First-principles data

Compound & Space group & Theory & Result \\
\hline
Mg5Zn2Al & P63/mmc, #194 & DFT-r2SCAN & formation energy from the elements 0.02 eV/atom \\
Ag3Sn & P-6m2, #187 & DFT-r2SCAN & bulk elastic modulus 79 GPa \\
Tl2GaF8 & C2/m, #12 & DFT-r2SCAN & Tl 6s projected DOS at the Fermi level (states/eV per Tl atom) 0.32; Tl 6p projected DOS at the Fermi level (states/eV per Tl atom) 0.024; Ga 4s projected DOS at the Fermi level (states/eV per Ga atom) 0.008; Ga 4p projected DOS at the Fermi level (states/eV per Ga atom) 0.022; F 2p projected DOS at the Fermi level (states/eV per F atom) 0.046 \\
IrTeSe2 & P1, #1 & DFT-r2SCAN & bulk elastic modulus 54 GPa \\
Fe6SiB2 & Immm & DFT-r2SCAN & slope of ln(magnetic moment) vs. ln(volume) 1.21; modulus of hydrostatic compression 182 GPa \\
Cs3TlMn2Br9 & P-3m1 & r2SCAN+U+rVV10 & average volume of cesium atoms by Bader partitioning 39.0 Å³; average volume of thallium atoms by Bader partitioning 23.5 Å³; average volume of manganese atoms by Bader partitioning 12.0 Å³; average volume of bromine atoms by Bader partitioning 37.0 Å³ \\
Cs5Hg19 & I4/m, #87 & DFT-r2SCAN & ω_p 2.21 eV; rms electron group velocity at E_F 4.13 ×10⁵ m/s; product of electrical resistivity ρ and carrier mean free path λ 45.7 ×10⁻¹⁶ Ω m²; minimum unscreened plasma frequency 1.56 eV; maximum plasma energy ħω_p 2.47 eV; ρ_0λ along the best axis 38.6 ×10⁻¹⁶ Ω m² \\
Sc3Zr3IrTe2 & P-62m, #189 & DFT-r2SCAN & optical absorption per unit volume of a small spherical particle in water between 400 and 700 nm 17 μm²/μm³; optical absorption per unit volume of a small spherical particle in water between 700 and 1350 nm 4.5 μm²/μm³ \\